Computed values

| compound | space group | system | functional | result |
|---|---|---|---|---|
| Y2Te4O11 | C2/c | - | PBE0, of the electrons alone, at long wavelengths | linear birefringence 0.268; refractive index 2.017 |
| HgP | R-3m | gap: own, wavelength: 589, thickness: 500 | r2SCAN | theoretical absorption onset relative to the band gap 0.52 eV; theoretical Kane energy at the minimum direct band gap 2.38 eV; refractive index n (λ = 589 nm) 3.81; birefringence at a wavelength of 589 nm 0.335 |
| La2ZnTiO6 | P21/c | (111) surface | r2SCAN | surface formation energy 1.12 J m⁻² |
| Ge2 O6 Zr1 | P-31m, No. 162 | - | DD-r2SCANH with spin-orbit coupling | theoretical bandgap 6.38 eV |